| compound | space group | functional | remark | energy of formation [eV per atom] |
|---|---|---|---|---|
| ordered PbSi1.5Ge2.5 | No. 160 | AM05 | doubtful: it includes the strain energy of another functional's geometry | 0.22 |
| Hg1 Mg4 O6 Zn1 | No. 12 | hybrid DFT (HSE06) | - | -2.03 |
| Li1 Mg1 Rb1 Te2 | No. 119 | DFT (PBEsol) | - | -1.03 |
| NaAlSnSe4 | I-4 | DFT (PBEsol) | - | -0.70 |